DFT results

RuTiBa2O6 (space group No. 225)
functional: vdW-DF3-opt1
DOS within ~0.4 eV of EF: 0.540 states/eV per atom

Ca2IrAuIn4 (space group Pm)
functional: LDA
DOS within ~0.4 eV of EF: 0.449 states/eV per atom

CoAg3Al3 (space group R3m), neutral Ag vacancy (site 1 of 3), 28-atom cell
functional: PBEsol
DOS within ~0.4 eV of EF: 0.538 states/eV per atom
DOS spin polarization near EF: -25.67 %

Mo2WTaN4 (space group No. 5), neutral missing nitrogen atom (V_N) (next to 3 Mo, 1 Ta and 2 W), calculated in a cell of 24 atoms
functional: PBEsol
DOS within ~0.4 eV of EF: 0.389 states/eV per atom

Hf3Si2 (space group No. 127), silicon-site lead (Pb_Si), 1 out of 12
functional: r2SCAN
DOS within ~0.4 eV of EF: 0.614 states/eV per atom

CaSrBa2 (space group No. 8)
functional: r2SCAN
DOS within ~0.4 eV of EF: 1.379 states/eV per atom

In5La3 (space group No. 63), indium-site gallium (Ga_In) (site 2 of 3), 10% Ga doping
functional: AM05
DOS within ~0.4 eV of EF: 0.779 states/eV per atom

Ni2CoMoSi5 (space group No. 119)
functional: PBEsol
DOS within ~0.4 eV of EF: 0.455 states/eV per atom

RhIr3Y2 (space group No. 166), rhodium-site ruthenium (Ru_Rh), 1 out of 4
functional: HSE06
DOS within ~0.4 eV of EF: 0.557 states/eV per atom

ZnSr2Ba (space group No. 99), neutral missing strontium atom (V_Sr) (12-fold site), calculated in a cell of 32 atoms
functional: r2SCAN
DOS within ~0.4 eV of EF: 1.046 states/eV per atom

MoV3 (space group No. 225), neutral missing vanadium atom (Va_V) (next to 8 V), calculated in a cell of 32 atoms
functional: HSE06
DOS within ~0.4 eV of EF: 1.009 states/eV per atom

WC-type MoN
functional: revTPSS
DOS within ~0.4 eV of EF: 0.567 states/eV per atom

SnPtPd (space group No. 189), tin-site bismuth (Bi_Sn) (next to 6 Pd and 3 Pt), 1 out of 9
functional: SCAN+rVV10
DOS within ~0.4 eV of EF: 0.239 states/eV per atom

ZnPt4La (space group No. 216), platinum-site copper (Cu_Pt), 1 out of 16
functional: r2SCAN+rVV10
DOS within ~0.4 eV of EF: 0.352 states/eV per atom

Zn3NbZr4 (space group No. 123), zirconium-site sodium (Na_Zr) (next to 4 Nb, 4 Zn and 6 Zr), 6.25% Na doping
functional: r2SCAN
remark: doubtful: this method may have relaxed the cell to another structure than the given one
DOS within ~0.4 eV of EF: 0.780 states/eV per atom

YLa3Sb4 (space group No. 65), neutral oxygen in an interstitial position (O_i), calculated in a cell of 32 atoms
functional: TM
DOS within ~0.4 eV of EF: 0.180 states/eV per atom

Ga3Zn4Ba2Ge (space group No. 21)
functional: TM
DOS within ~0.4 eV of EF: 0.454 states/eV per atom

Au2PdHf (space group No. 59), neutral missing gold atom (V_Au), calculated in a cell of 32 atoms
functional: HSE06
DOS within ~0.4 eV of EF: 0.343 states/eV per atom

BiYSe (space group No. 129), selenium-site sulfur (S_Se), 25% S doping
functional: LAK
remark: doubtful: the k-mesh, or the interpolation on it, may be too coarse
DOS within ~0.4 eV of EF: 0.203 states/eV per atom

CoMn3V2Si2 (space group No. 160), cobalt-site gallium (Ga_Co), 1 out of 4
functional: HSE06
DOS within ~0.4 eV of EF: 0.051 states/eV per atom

Sn4NbS8Se2 (space group No. 164), selenium-site chlorine (Cl_Se), 1 out of 6
functional: HSEsol
DOS within ~0.4 eV of EF: 0.202 states/eV per atom

Mg3GaSn4 (space group Pmmm)
functional: HSE06
remark: doubtful
DOS within ~0.4 eV of EF: 0.344 states/eV per atom

MoTa6 (space group No. 139), tantalum-site tin (Sn_Ta) (site 2 of 3), 1 out of 30
functional: PBEsol
DOS within ~0.4 eV of EF: 1.028 states/eV per atom

VTi2Hf2N5 (space group No. 166)
functional: rVV10
DOS within ~0.4 eV of EF: 0.509 states/eV per atom

Ir3Ge (space group I4/mcm)
functional: r2SCAN
DOS within ~0.4 eV of EF: 0.576 states/eV per atom

CaCu6Al6 (space group C2/m), neutral Al vacancy (site 3 of 3), 26-atom cell
functional: HSE06
DOS within ~0.4 eV of EF: 0.284 states/eV per atom

SnIn2Ag12 (space group No. 87)
functional: LDA
DOS within ~0.4 eV of EF: 0.267 states/eV per atom

Ga2In2N3As (space group No. 156), arsenic-site tin (Sn_As), 1 out of 4
functional: LDA
remark: doubtful
DOS within ~0.4 eV of EF: 0.116 states/eV per atom

Sc5SeS5 (space group No. 12)
functional: v2-sregTM
DOS within ~0.4 eV of EF: 0.387 states/eV per atom

YSc2AlC (space group P4/mmm)
functional: LDA
DOS within ~0.4 eV of EF: 0.498 states/eV per atom

LaGa3 (space group P63/mmc), neutral Ga vacancy, 24-atom cell
functional: HSEsol
DOS within ~0.4 eV of EF: 0.323 states/eV per atom

hexagonal close-packed Al, substitutional mercury dopant (Hg_Al), 1 out of 48
functional: r2SCAN+SOC
DOS within ~0.4 eV of EF: 0.397 states/eV per atom